GGA-PBEsol predicts that Hf$_{3}$V (space group Fm$\bar{3}$m) (remark: doubtful: the cell and its end members may not have kept one structure) has a ΔE$_{mix}$ vs. Im$\bar{3}$m V and Im$\bar{3}$m Hf of 107.0 meV per atom.